Computed values

VGaAl$_2$ [I$\bar{4}$m2, no. 119] | r²SCAN | abs. cross section per particle volume (small sphere in water, 400–700 nm): 7.6 μm²/μm³ | abs. cross section per particle volume (small sphere in water, 700–1350 nm): 2.1 μm²/μm³
Sc$_2$Zn$_2$Ga$_3$ [Cmcm, no. 63] | r²SCAN | abs. cross section per particle volume (small sphere in water, 400–700 nm): 13 μm²/μm³ | abs. cross section per particle volume (small sphere in water, 700–1350 nm): 4.2 μm²/μm³
Zr3AuN [Pm-3m] | r²SCAN | abs. cross section per particle volume (small sphere in water, 400–700 nm): 13 μm²/μm³ | abs. cross section per particle volume (small sphere in water, 700–1350 nm): 5.2 μm²/μm³
AgTaS$_2$ [P6$_3$/mmc, no. 194] | r²SCAN | abs. cross section per particle volume (small sphere in water, 400–700 nm): 12 μm²/μm³ | abs. cross section per particle volume (small sphere in water, 700–1350 nm): 4.6 μm²/μm³
Hf$_4$GaSi$_3$ [Pmm2, no. 25] | r²SCAN | abs. cross section per particle volume (small sphere in water, 400–700 nm): 13 μm²/μm³ | abs. cross section per particle volume (small sphere in water, 700–1350 nm): 5.6 μm²/μm³
TaNiRuZn [I$\bar{4}$m2, no. 119] | r²SCAN | abs. cross section per particle volume (small sphere in water, 400–700 nm): 10 μm²/μm³ | abs. cross section per particle volume (small sphere in water, 700–1350 nm): 4.3 μm²/μm³
YScHf$_2$As$_4$ [P2/m, no. 10] | r²SCAN | abs. cross section per particle volume (small sphere in water, 400–700 nm): 13 μm²/μm³ | abs. cross section per particle volume (small sphere in water, 700–1350 nm): 13 μm²/μm³
Ca$_2$Pt$_4$Ga$_3$Si [P$\bar{4}$m2, no. 115] | r²SCAN | abs. cross section per particle volume (small sphere in water, 400–700 nm): 25 μm²/μm³ | abs. cross section per particle volume (small sphere in water, 700–1350 nm): 3.9 μm²/μm³
YSiB [P$\bar{6}$m2, no. 187] | r²SCAN | abs. cross section per particle volume (small sphere in water, 400–700 nm): 16 μm²/μm³ | abs. cross section per particle volume (small sphere in water, 700–1350 nm): 4.8 μm²/μm³
Pt$_2$Ge [Pnma, no. 62] | r²SCAN | abs. cross section per particle volume (small sphere in water, 400–700 nm): 14 μm²/μm³ | abs. cross section per particle volume (small sphere in water, 700–1350 nm): 4.8 μm²/μm³
Y2RuCu [Fm-3m] | r²SCAN | abs. cross section per particle volume (small sphere in water, 400–700 nm): 21 μm²/μm³ | abs. cross section per particle volume (small sphere in water, 700–1350 nm): 5.8 μm²/μm³
Zn5Ga [Cmmm] | r²SCAN | abs. cross section per particle volume (small sphere in water, 400–700 nm): 6.0 μm²/μm³ | abs. cross section per particle volume (small sphere in water, 700–1350 nm): 0.36 μm²/μm³
Sr$_2$Pd$_3$Zn$_4$Al [P$\bar{4}$m2, no. 115] | r²SCAN | abs. cross section per particle volume (small sphere in water, 400–700 nm): 28 μm²/μm³ | abs. cross section per particle volume (small sphere in water, 700–1350 nm): 4.0 μm²/μm³
La4RuIr2 [C2/m] | r²SCAN | abs. cross section per particle volume (small sphere in water, 400–700 nm): 11 μm²/μm³ | abs. cross section per particle volume (small sphere in water, 700–1350 nm): 4.3 μm²/μm³
VFe$_3$ [Fm$\bar{3}$m, no. 225] | r²SCAN | abs. cross section per particle volume (small sphere in water, 400–700 nm): 9.6 μm²/μm³ | abs. cross section per particle volume (small sphere in water, 700–1350 nm): 5.9 μm²/μm³
MoRhPt6 [C2/m] | r²SCAN | abs. cross section per particle volume (small sphere in water, 400–700 nm): 8.2 μm²/μm³ | abs. cross section per particle volume (small sphere in water, 700–1350 nm): 1.8 μm²/μm³
Y$_3$Mg$_3$PdPtCu [P$\bar{6}$, no. 174] | r²SCAN | abs. cross section per particle volume (small sphere in water, 400–700 nm): 24 μm²/μm³ | abs. cross section per particle volume (small sphere in water, 700–1350 nm): 5.7 μm²/μm³
Ni4PdAl5 [P4/mmm] | r²SCAN | abs. cross section per particle volume (small sphere in water, 400–700 nm): 21 μm²/μm³ | abs. cross section per particle volume (small sphere in water, 700–1350 nm): 8.6 μm²/μm³
Ag$_5$Au$_2$Ge [Pbam, no. 55] | r²SCAN | abs. cross section per particle volume (small sphere in water, 400–700 nm): 22 μm²/μm³ | abs. cross section per particle volume (small sphere in water, 700–1350 nm): 2.6 μm²/μm³
Hf$_3$CoRu$_2$ [P4/mmm, no. 123] | r²SCAN | abs. cross section per particle volume (small sphere in water, 400–700 nm): 10 μm²/μm³ | abs. cross section per particle volume (small sphere in water, 700–1350 nm): 4.9 μm²/μm³
YZnGa2Al [I-4m2] | r²SCAN | abs. cross section per particle volume (small sphere in water, 400–700 nm): 12 μm²/μm³ | abs. cross section per particle volume (small sphere in water, 700–1350 nm): 4.6 μm²/μm³
Ba$_2$MgAg$_3$Ga$_4$ [P$\bar{4}$m2, no. 115] | r²SCAN | abs. cross section per particle volume (small sphere in water, 400–700 nm): 29 μm²/μm³ | abs. cross section per particle volume (small sphere in water, 700–1350 nm): 4.9 μm²/μm³
LaYbS$_3$ [Cmcm, no. 63] | r²SCAN | abs. cross section per particle volume (small sphere in water, 400–700 nm): 3.1 μm²/μm³ | abs. cross section per particle volume (small sphere in water, 700–1350 nm): 3.6 μm²/μm³
LaPt$_3$ [R$\bar{3}$m, no. 166] | r²SCAN | abs. cross section per particle volume (small sphere in water, 400–700 nm): 13 μm²/μm³ | abs. cross section per particle volume (small sphere in water, 700–1350 nm): 4.2 μm²/μm³
Ba$_3$Mg$_2$Ag$_2$Au$_4$ [P$\bar{3}$m1, no. 164] | r²SCAN | abs. cross section per particle volume (small sphere in water, 400–700 nm): 34 μm²/μm³ | abs. cross section per particle volume (small sphere in water, 700–1350 nm): 6.3 μm²/μm³
Pd$_5$Au$_5$Zn$_2$ [C2/m, no. 12] | r²SCAN | abs. cross section per particle volume (small sphere in water, 400–700 nm): 21 μm²/μm³ | abs. cross section per particle volume (small sphere in water, 700–1350 nm): 5.1 μm²/μm³
Pd$_{15}$Ga$_4$Bi [P4/mmm, no. 123] | r²SCAN | abs. cross section per particle volume (small sphere in water, 400–700 nm): 12 μm²/μm³ | abs. cross section per particle volume (small sphere in water, 700–1350 nm): 3.4 μm²/μm³
AgAuO$_2$ [I4$_1$22, no. 98] | r²SCAN | abs. cross section per particle volume (small sphere in water, 400–700 nm): 13 μm²/μm³ | abs. cross section per particle volume (small sphere in water, 700–1350 nm): 12 μm²/μm³
Mn$_2$FeGe [P4/mmm, no. 123] | r²SCAN | abs. cross section per particle volume (small sphere in water, 400–700 nm): 14 μm²/μm³ | abs. cross section per particle volume (small sphere in water, 700–1350 nm): 4.0 μm²/μm³
La2Pd4GaSn [P-3m1] | r²SCAN | abs. cross section per particle volume (small sphere in water, 400–700 nm): 23 μm²/μm³ | abs. cross section per particle volume (small sphere in water, 700–1350 nm): 7.4 μm²/μm³
Ba5Te4I [Immm] | r²SCAN+rVV10 | abs. cross section per particle volume (small sphere in water, 400–700 nm): 1.3 μm²/μm³ | abs. cross section per particle volume (small sphere in water, 700–1350 nm): 4.5 μm²/μm³
Sc$_2$Pd$_9$Bi [P4/mmm, no. 123] | r²SCAN | abs. cross section per particle volume (small sphere in water, 400–700 nm): 10 μm²/μm³ | abs. cross section per particle volume (small sphere in water, 700–1350 nm): 4.4 μm²/μm³